Computed values

* hexagonal SrPt₆Ga₄ (space group P6̄m2), neutral gallium vacancy (9-fold site), calculated in a cell of 33 atoms: optPBE-vdW density of states N(E) averaged over approximately EF ± 0.4 eV 0.302 states/eV per atom
* (101) tetragonal Nb₂Pd surface (space group I4/mcm), film thickness 7.9 Å: AM05 density of states N(E) averaged over approximately EF ± 0.2 eV 1.122 states/eV per atom
* (001) monoclinic Fe₂PdNi₆ surface (space group C2/m), film thickness 7.1 Å: PBEsol work function φ 4.57 eV
* monoclinic ZrSi₂O₆ (space group C2/c): PBEsol bulk modulus K 94 GPa